Ta2W9N18 [P-62m], rich: N | DFT (r2SCAN) | E_surf for the lowest-energy termination of the most easily formed face in the N-rich limit 1.89 J m-2 | work function Φ for the most stable facet and termination at the N-rich limit 4.68 eV
TiTa5Re10N24 [P-1, No. 2], rich: N | DFT (r2SCAN) | E_surf for the lowest-energy termination of the most easily formed face in the N-rich limit 0.72 J m-2